{"formula": "NaLiY2O4", "sg": "C2", "xc": "DFT-r2SCAN", "electronic contribution to the dielectric constant": 3.50, "frequency of the softest optical mode at the Brillouin-zone center [cm-1]": 88, "highest Γ-point phonon frequency including LO–TO splitting [cm-1]": 640, "average frequency ω_avg of the polar lattice vibrations [cm-1]": 136}
{"formula": "rock-salt CsF", "sg": "Fm-3m", "xc": "DFT-r2SCAN", "electronic contribution to the dielectric constant": 2.27, "frequency of the softest optical mode at the Brillouin-zone center [cm-1]": 124, "highest Γ-point phonon frequency including LO–TO splitting [cm-1]": 238, "measured": "electronic permittivity 2.2"}
{"formula": "NaZr2N3", "sg": "C2/m", "xc": "DFT-r2SCAN", "electronic contribution to the dielectric constant": 8.97, "minimum optical vibrational frequency [cm-1]": -129, "highest Γ-point phonon frequency including LO–TO splitting [cm-1]": 643, "maximum refractive index n over all polarization directions": 3.05, "largest principal component of the Born dynamical charge on zirconium [e]": 9.91}
{"formula": "cadmium dichloride (CdCl2)", "sg": "R-3m", "xc": "DFT-r2SCAN", "electronic contribution to the dielectric constant": 3.23}
{"formula": "NaBa3Cl7", "sg": "P63", "xc": "DFT-r2SCAN", "electronic contribution to the dielectric constant": 2.84}
{"formula": "lithium aluminum tetrafluoride (LiAlF4)", "sg": "Cccm", "xc": "DFT-r2SCAN", "electronic contribution to the dielectric constant": 1.77, "frequency of the softest optical mode at the Brillouin-zone center [cm-1]": -42, "highest Γ-point phonon frequency including LO–TO splitting [cm-1]": 774}
{"formula": "Na5NpO6", "sg": "C2/m", "xc": "DFT-r2SCAN", "electronic contribution to the dielectric constant": 3.21, "minimum optical vibrational frequency [cm-1]": 59, "highest Γ-point phonon frequency including LO–TO splitting [cm-1]": 685, "in-phase vibration frequency of Na and its periodic replicas [cm-1]": 220}
{"formula": "cubic Tl2SiF6", "sg": "Fm-3m", "xc": "DFT-HSE06", "electronic contribution to the dielectric constant": 2.34, "frequency of the softest optical mode at the Brillouin-zone center [cm-1]": 40, "highest Γ-point phonon frequency including LO–TO splitting [cm-1]": 772}
{"formula": "LaPS", "sg": "Pnma", "xc": "DFT-r2SCAN", "electronic contribution to the dielectric constant": 9.25, "frequency of the softest optical mode at the Brillouin-zone center [cm-1]": 44, "highest Γ-point phonon frequency including LO–TO splitting [cm-1]": 443}
{"formula": "Sr2ScTaO6", "sg": "I4/m", "xc": "DFT-r2SCAN", "electronic contribution to the dielectric constant": 4.30, "frequency of the softest optical mode at the Brillouin-zone center [cm-1]": -47, "highest Γ-point phonon frequency including LO–TO splitting [cm-1]": 841}
{"formula": "La2SiCl2", "sg": "R-3m", "xc": "DFT-r2SCAN", "electronic contribution to the dielectric constant": 10.94}
{"formula": "cubic calcium zirconium hexafluoride", "xc": "DFT-r2SCAN", "electronic contribution to the dielectric constant": 1.90, "minimum optical vibrational frequency [cm-1]": 18, "highest Γ-point phonon frequency including LO–TO splitting [cm-1]": 629, "maximum refractive index n over all polarization directions": 1.38, "largest principal component of the Born dynamical charge on zirconium [e]": 4.49}
{"formula": "sodium antimony hexafluoride (NaSbF6)", "sg": "R-3", "xc": "DFT-r2SCAN", "electronic contribution to the dielectric constant": 1.93}
{"formula": "KNaSiF6", "sg": "F-43m", "xc": "DFT-r2SCAN", "electronic contribution to the dielectric constant": 1.81}
{"formula": "ZrTiS4", "sg": "P2/m", "xc": "DFT-r2SCAN", "electronic contribution to the dielectric constant": 10.21, "frequency of the softest optical mode at the Brillouin-zone center [cm-1]": -20, "highest Γ-point phonon frequency including LO–TO splitting [cm-1]": 367}
{"formula": "Li2HgSBr2", "sg": "Cmc21", "xc": "DFT-r2SCAN", "electronic contribution to the dielectric constant": 3.57}
{"formula": "Li2ZrTeO6", "sg": "R3", "xc": "DFT-r2SCAN", "electronic contribution to the dielectric constant": 3.97, "frequency of the softest optical mode at the Brillouin-zone center [cm-1]": 175, "highest Γ-point phonon frequency including LO–TO splitting [cm-1]": 831, "average frequency ω_avg of the polar lattice vibrations [cm-1]": 223}
{"formula": "Ca2LuAsO6", "sg": "R-3", "xc": "DFT-r2SCAN", "electronic contribution to the dielectric constant": 3.86, "frequency of the softest optical mode at the Brillouin-zone center [cm-1]": 107, "highest Γ-point phonon frequency including LO–TO splitting [cm-1]": 780, "average frequency ω_avg of the polar lattice vibrations [cm-1]": 158}
{"formula": "BiAlO3", "sg": "Cmcm", "xc": "DFT-HSE06", "electronic contribution to the dielectric constant": 5.18, "frequency of the softest optical mode at the Brillouin-zone center [cm-1]": -194, "highest Γ-point phonon frequency including LO–TO splitting [cm-1]": 801}
{"formula": "KCuAu2S2", "sg": "P21/m", "xc": "DFT-PBEsol", "electronic contribution to the dielectric constant": 6.99, "frequency of the softest optical mode at the Brillouin-zone center [cm-1]": 28, "highest Γ-point phonon frequency including LO–TO splitting [cm-1]": 412, "in-phase vibration frequency of K and its periodic replicas [cm-1]": 72}
{"formula": "LiScS2", "sg": "P-3m1", "xc": "DFT-r2SCAN", "electronic contribution to the dielectric constant": 6.27, "frequency of the softest optical mode at the Brillouin-zone center [cm-1]": 145, "highest Γ-point phonon frequency including LO–TO splitting [cm-1]": 434, "ω_min of the polar optical modes [cm-1]": 145, "zero-frequency birefringence": 1.00}
{"formula": "RbLiHfTe3", "sg": "Cmcm", "xc": "DFT-r2SCAN", "electronic contribution to the dielectric constant": 8.54, "minimum optical vibrational frequency [cm-1]": 28, "highest Γ-point phonon frequency including LO–TO splitting [cm-1]": 389, "maximum refractive index n over all polarization directions": 3.35, "largest principal component of the Born dynamical charge on hafnium [e]": 8.50}
{"formula": "KNaAg2Cl4", "sg": "Cmmm", "xc": "DFT-r2SCAN", "electronic contribution to the dielectric constant": 3.39, "minimum optical vibrational frequency [cm-1]": -67, "highest Γ-point phonon frequency including LO–TO splitting [cm-1]": 252}
{"formula": "scheelite-type LiTbMo2O8", "sg": "I-4", "xc": "DFT-r2SCAN", "electronic contribution to the dielectric constant": 4.07, "frequency of the softest optical mode at the Brillouin-zone center [cm-1]": -87, "highest Γ-point phonon frequency including LO–TO splitting [cm-1]": 916}
{"formula": "HoO(IO3)", "sg": "Pca21", "xc": "DFT-r2SCAN", "electronic contribution to the dielectric constant": 4.34}
{"formula": "KNaLi2(SO4)2", "sg": "P-3m1", "xc": "DFT-r2SCAN", "electronic contribution to the dielectric constant": 2.18}
{"formula": "RbLiBeF4", "sg": "F-43m", "xc": "DFT-r2SCAN", "electronic contribution to the dielectric constant": 1.74, "frequency of the softest optical mode at the Brillouin-zone center [cm-1]": -76, "highest Γ-point phonon frequency including LO–TO splitting [cm-1]": 897}
{"formula": "vanadium dioxide fluoride (VO2F)", "sg": "Pna21", "xc": "DFT-r2SCAN", "electronic contribution to the dielectric constant": 5.11}
{"formula": "Tl2SrI4", "sg": "I4/mmm", "xc": "DFT-r2SCAN", "electronic contribution to the dielectric constant": 4.88}
{"formula": "cuprous thiocyanate (CuSCN)", "sg": "P63mc", "xc": "DFT-r2SCAN", "electronic contribution to the dielectric constant": 4.59, "frequency of the softest optical mode at the Brillouin-zone center [cm-1]": 26, "highest Γ-point phonon frequency including LO–TO splitting [cm-1]": 2207}
{"formula": "KLi6TaO6", "sg": "R-3m", "xc": "DFT-r2SCAN", "electronic contribution to the dielectric constant": 3.19, "minimum optical vibrational frequency [cm-1]": 103, "highest Γ-point phonon frequency including LO–TO splitting [cm-1]": 744, "maximum refractive index n over all polarization directions": 1.80, "largest principal component of the Born dynamical charge on tantalum [e]": 5.77}
{"formula": "Na8(HPO4)(PO4)2", "sg": "Pmn21", "xc": "DFT-r2SCAN", "electronic contribution to the dielectric constant": 2.14, "frequency of the softest optical mode at the Brillouin-zone center [cm-1]": 22, "highest Γ-point phonon frequency including LO–TO splitting [cm-1]": 3639, "average frequency ω_avg of the polar lattice vibrations [cm-1]": 42}